First-principles data

Ba2AgCuTe2F2 (P-4m2, #115) by r²SCAN → rate of change of the band gap with pressure -24.9 meV/GPa, calculated dE_g/d ln V 1.17 eV, calculated dE_g^dir/d ln V 1.17 eV, bulk modulus B 46.8 GPa
perovskite YCrO3 by r2SCAN+U → rate of change of the band gap with pressure 3.4 meV/GPa, calculated dE_g/d ln V -0.71 eV, logarithmic volume derivative of the magnetic moment 0.25, bulk modulus B 206 GPa [experiment: bulk modulus 208.4 GPa]
Ba3SrPa2O9 (C2) by r²SCAN → rate of change of the band gap with pressure 10.0 meV/GPa, calculated dE_g/d ln V -1.01 eV, calculated dE_g^dir/d ln V -1.04 eV, bulk modulus B 102 GPa
AlTi4Se4S4 (F-43m) by r²SCAN → rate of change of the band gap with pressure -7.4 meV/GPa, calculated dE_g/d ln V 0.44 eV, calculated dE_g^dir/d ln V 0.00 eV, logarithmic volume derivative of the magnetic moment 0.46, bulk modulus B 59.7 GPa
Ca2ZrF8 (I-42m, #121) by r²SCAN → rate of change of the band gap with pressure 40.6 meV/GPa, calculated dE_g/d ln V -3.68 eV, calculated dE_g^dir/d ln V -3.68 eV, bulk modulus B 90.7 GPa
ZnB2O4 (C2/c, #15) by r²SCAN → rate of change of the band gap with pressure 57.4 meV/GPa, calculated dE_g/d ln V -5.99 eV, bulk modulus B 104 GPa
Al2AsP (P-4m2, #115) by r²SCAN → rate of change of the band gap with pressure -22.8 meV/GPa, calculated dE_g/d ln V 1.89 eV, calculated dE_g^dir/d ln V 1.58 eV, bulk modulus B 83.0 GPa
Ni3Mo2O8(TeO3) (C2/m, #12) by r2SCAN+U → rate of change of the band gap with pressure -27.8 meV/GPa, calculated dE_g/d ln V 2.86 eV, calculated dE_g^dir/d ln V 3.14 eV, logarithmic volume derivative of the magnetic moment 0.00, bulk modulus B 103 GPa
C24H24CuN6O8S2 (P-1, #2) by r2SCAN+rVV10 → rate of change of the band gap with pressure 13.6 meV/GPa, calculated dE_g/d ln V -0.29 eV, calculated dE_g^dir/d ln V -0.82 eV, bulk modulus B 21.5 GPa
Ba3CrO6 (Cmc21) by r²SCAN → rate of change of the band gap with pressure -56.6 meV/GPa, calculated dE_g/d ln V 2.05 eV, calculated dE_g^dir/d ln V 2.02 eV, bulk modulus B 36.2 GPa
K2As2P (Fmmm, #69) by r2SCAN+rVV10 → rate of change of the band gap with pressure 10.8 meV/GPa, calculated dE_g/d ln V -0.19 eV, calculated dE_g^dir/d ln V -0.31 eV, bulk modulus B 17.9 GPa
CsTbZnSe3 (Cmcm, #63) by r2SCAN+rVV10 (remark: 4f levels left out) → rate of change of the band gap with pressure -73.3 meV/GPa, calculated dE_g/d ln V 2.03 eV, calculated dE_g^dir/d ln V 0.28 eV, bulk modulus B 27.7 GPa